Crystal; Space group; System; Functional; Calculated band gap [eV]; measured
KBe2F5; C2; -0.5% uniaxial strain along [001]; PBEsol; 7.30; -
MgB₂O₄; I4/m; -; HSE06; 6.59; -
YPt₂B₂C; I4/mmm; uniaxially strained by -2% along [001]; r2SCAN+SOC; 0.00; unstrained YPt2B2C (LuNi2B2C type, I4/mmm): band gap = 0 eV (a metal, no gap)
K₂NbVS₄; P6̄m2; -; HSE06; 0.43; -